When Tl3Sr2PaO6 (C2/m) is calculated with r²SCAN with spin–orbit coupling, the valence spin splitting is 0.00 meV, the valence spin splitting coefficient α is 0.00 eV Å, the conduction spin splitting is 0.00 meV and the conduction spin splitting coefficient α is 0.00 eV Å.

We ran r²SCAN with spin–orbit coupling on RbNa3Ga4Se6 (C2/m) and found that its valence spin splitting is 0.00 meV, its valence spin splitting coefficient α is 0.00 eV Å, its conduction spin splitting is 0.00 meV and its conduction spin splitting coefficient α is 0.00 eV Å.

We ran r²SCAN with spin–orbit coupling on Zn4V2O9 (P2_1) and found that its valence spin splitting is 1 meV and its conduction spin splitting is 1 meV.

When NaGaSbH (P3m1) is calculated with r²SCAN with spin–orbit coupling, the valence spin splitting is 0.00 meV and the conduction spin splitting is 12 meV.

When C6H10O3 (P-1) is calculated with r²SCAN with spin–orbit coupling, the valence spin splitting is 0.00 meV, the valence spin splitting coefficient α is 0.00 eV Å, the conduction spin splitting is 0.00 meV and the conduction spin splitting coefficient α is 0.00 eV Å.

We ran r²SCAN with spin–orbit coupling on C4H6N6O3 (C2/c) and found that its valence spin splitting is 0.00 meV, its valence spin splitting coefficient α is 0.00 eV Å, its conduction spin splitting is 0.00 meV and its conduction spin splitting coefficient α is 0.00 eV Å.

We ran r²SCAN with spin–orbit coupling on Tl2S (P31m) and found that its valence spin splitting is 9 meV and its conduction spin splitting is 11 meV.

We ran r²SCAN with spin–orbit coupling on Ga2MoO4(SeO3)2 (Pnma) and found that its valence spin splitting is 0.00 meV, its valence spin splitting coefficient α is 0.00 eV Å, its conduction spin splitting is 0.00 meV and its conduction spin splitting coefficient α is 0.00 eV Å.

When Tl3AlCl6 (Cmc2_1) is calculated with r²SCAN with spin–orbit coupling, the valence spin splitting is 1 meV, the conduction spin splitting is 98 meV and the conduction spin splitting coefficient α is 0.53 eV Å.

When Tl3Sr2BiO8 (R3m) is calculated with r²SCAN with spin–orbit coupling, the valence spin splitting is 16 meV, the conduction spin splitting is 33 meV and the conduction spin splitting coefficient α is 0.42 eV Å.

We ran r²SCAN with spin–orbit coupling on Na2In2Te3Se (C2) and found that its valence spin splitting is 11 meV, its valence spin splitting coefficient α is 0.25 eV Å, its conduction spin splitting is 0.00 meV and its conduction spin splitting coefficient α is 0.21 eV Å.

When LaTaN3 (P1) is calculated with r²SCAN with spin–orbit coupling, the valence spin splitting is 6 meV and the conduction spin splitting is 100 meV.